polar orthorhombic HfO2, Al interstitial migration, singly positive; DFT-r2SCAN; migration energy along [0 0 1]: 2.13 eV
zinc-blende AlAs, diffusion of Al-site Si via Al vacancies, doubly negative; CCSD(T) embedded in RPA+ (remark: this method missed its lab check); migration energy Em for 3D transport: 2.40 eV
Sc2O3, C migration by the interstitial mechanism, bixbyite, charge +4; RPA+ on r2SCAN's orbitals (remark: this method missed its lab check); migration energy Em for 3D transport: 1.93 eV
tetragonal SrTiO3, Co interstitial migration, doubly positive, unpaired electrons: 1; DFT-HSE06 (remark: The search reached its limit of time before it had tried every likely hop, so a lower path is likelier than usual; If the spin changes on the way, to 3 unpaired electrons, the barrier in r2SCAN could be as low as 1.56 eV; If the spin changes on the way, to 3 unpaired electrons, the barrier in HSE06 could be as low as 1.48 eV; this method missed its lab check); migration energy Em for 3D transport: 1.92 eV
zinc-blende ZnSe, La interstitial migration, triply positive; DFT-HSE06; migration barrier for 3D percolation: 0.55 eV
zinc-blende GaP, vanadium interstitial migration, net charge 0, unpaired electrons: 5; DFT-r2SCAN; migration barrier for 3D percolation: 0.91 eV
LaYAsS in R3m, no. 160, S interstitial migration, path: the easiest; r2SCAN+rVV10 on a learned potential's paths; activation barrier for hopping: 1.61 eV
α-quartz GeO2, Si interstitial migration, net charge 0; DFT-r2SCAN (remark: r2SCAN's barrier changed by +0.45 eV from the smaller supercell to the larger, so it may not be converged in the cell's size; In r2SCAN a form with the displaced host atom further from the guest, or the host further rearranged, lies up to 0.1 eV below the lowest compact form; At the highest saddle the closed shell isn't the lowest electronic state); migration barrier for 3D percolation: 3.34 eV
zinc-blende CdTe, Sn interstitial migration, doubly positive; DFT-r2SCAN; migration barrier for 3D percolation: 0.81 eV
rutile SnO2, diffusion of O-site F via O vacancies, singly positive; DFT-r2SCAN (remark: The lowest form has the vacancy as far from the guest as the definition allows, so they may repel, and be kept together only by the definition; In r2SCAN, at the highest saddle, a mostly filled level lies 0.13 eV above the host's conduction edge, so with that method's gap the defect may not hold this charge there; this method missed its lab check); migration energy Em for 3D transport: 2.57 eV
TiO2, Zn migration by the interstitial mechanism, anatase, charge +2; RPA+ on HSE06's orbitals (remark: this method missed its lab check); migration energy Em for 3D transport: 0.70 eV
zinc-blende ZnS, diffusion of Zn-site In via Zn vacancies, singly negative; DFT-HSE06; migration barrier for 3D percolation: 1.42 eV; energy of the highest-lying transition state in which the impurity atom moves: 0.97 eV
3C-SiC, Na interstitial migration, singly positive; RPA+ on HSE06's orbitals (remark: this method missed its lab check); migration energy Em for 3D transport: 2.01 eV
diamond-cubic Ge, Mn interstitial migration, doubly positive, unpaired electrons: 5; RPA+ on r2SCAN's orbitals; migration energy Em for 3D transport: 0.56 eV
garnet Y3Al5O12, Sb interstitial migration, net charge +5; DFT-HSE06 (remark: In r2SCAN a form with the displaced host atom further from the guest, or the host further rearranged, lies up to 0.6 eV below the lowest compact form); migration barrier for 3D percolation: 2.50 eV
zinc-blende BAs, Ti interstitial migration, net charge 0, unpaired electrons: 2; DFT-r2SCAN; migration barrier for 3D percolation: 2.93 eV
graphite (C) in P63/mmc, no. 194, migration of the C vacancy, path: the easiest; r2SCAN+rVV10 on a learned potential's paths; activation barrier for hopping: 1.07 eV
bixbyite Y2O3, Zn interstitial migration, doubly positive; DFT-HSE06; migration barrier for 3D percolation: 0.81 eV
θ-Al2O3, Mo interstitial migration, doubly positive, unpaired electrons: 2; DFT-r2SCAN; migration energy along [0 1 0]: 0.83 eV; two-dimensional migration barrier ΔEm in the (1 0 0) plane (upper limit): 1.82 eV; upper bound on the 3D migration barrier: 2.06 eV
fcc Au, diffusion of Au-site Zr via Au vacancies; DFT-r2SCAN; migration barrier for 3D percolation: 1.28 eV; energy of the highest-lying transition state in which the impurity atom moves: 1.28 eV; activation energy of diffusion: 1.62 eV; single-vacancy formation energy: 0.46 eV; solute–vacancy pair binding energy (negative = repulsive): 0.12 eV
zircon-type HfSiO4, Ni interstitial migration, doubly positive, unpaired electrons: 2; DFT-HSE06 (remark: this method missed its lab check); migration energy along the [0 0 1] direction: 0.79 eV
β-Ga2O3, Co interstitial migration, triply positive; RPA+ on HSE06's orbitals (remark: r2SCAN's barrier changed by -0.31 eV from the smaller supercell to the larger, so it may not be converged in the cell's size; At the highest saddle the closed shell isn't the lowest electronic state; If the spin changes on the way, to 4 unpaired electrons, the barrier in r2SCAN in the smaller cell could be as low as 1.05 eV; In r2SCAN, in the smaller cell, this record's own spin lies at only 0.96 eV at the highest saddle of the path with 4 unpaired electrons; If the spin changes on the way, to 2 unpaired electrons, the barrier in r2SCAN could be as low as 0.83 eV; If the spin changes on the way, to 2 unpaired electrons, the barrier in HSE06 could be as low as 0.78 eV; In r2SCAN, in the smaller cell, this record's own spin lies at only 0.80 eV at the highest saddle of the path with 2 unpaired electrons; r2SCAN's value in the smaller cell, where this and the later corrections are taken, differs from the larger cell's by 0.31 eV; this method missed its lab check); migration energy along the [0 1 0] direction: 1.82 eV
InP, V migration by the interstitial mechanism, zinc-blende, charge +2, unpaired electrons: 3; CCSD(T) embedded in RPA+; migration energy Em for 3D transport: 1.00 eV
wurtz-stannite AgCd2GaS4, migration of the Ag vacancy, ion charge: 1, path: the easiest; HSE06 on a learned potential's paths; activation barrier for hopping: 1.27 eV
wurtzite AlN, C interstitial migration, doubly negative; DFT-HSE06 (remark: In r2SCAN a form with the displaced host atom further from the guest, or the host further rearranged, lies up to 0.1 eV below the lowest compact form; this method missed its lab check); migration energy Em for 3D transport: 1.89 eV
CaScO(BO3) in Pnma, no. 62, migration of the Ca vacancy, ion charge: 2, path: the easiest; HSE06 on a learned potential's paths; activation barrier for hopping: 1.55 eV
hexagonal BN, Au interstitial migration, singly negative; DFT-HSE06; E_mig within the (0 0 1) plane: 0.31 eV
zinc-blende ZnTe, Mg interstitial migration, doubly positive; DFT-HSE06 (remark: this method missed its lab check); migration energy Em for 3D transport: 0.63 eV
ZrO2, Cl migration by the interstitial mechanism, tetragonal, charge -1; DFT-HSE06 (remark: The r2SCAN search in the smaller supercell gave a path whose top lies 0.7 eV above this path's highest saddle in that same cell; With this defect the whole of the smaller supercell can distort from the tetragonal structure, and fall in r2SCAN by 1.8 eV; The lowest form's or the saddle's largest moves, in the smaller cell and then in HSE06, add up to over 0.8 Å, so HSE06's value is less sure; r2SCAN's value in the smaller cell, where this and the later corrections are taken, differs from the larger cell's by 0.20 eV; this method missed its lab check); E_mig (within the (0 0 1) plane): 0.93 eV
wurtzite GaN, Ag interstitial migration, singly positive; DFT-HSE06 (remark: this method missed its lab check); E_mig (within the (0 0 1) plane): 0.34 eV
Bi2OSe2 in P4/nmm, no. 129, Bi interstitial migration, ion charge: 3, path: the easiest; r2SCAN+rVV10 on a learned potential's paths; activation barrier for hopping: 1.05 eV
chalcopyrite AgAlSe2, migration of the Ag vacancy, ion charge: 1, path: the easiest; r2SCAN on a learned potential's paths; activation barrier for hopping: 0.37 eV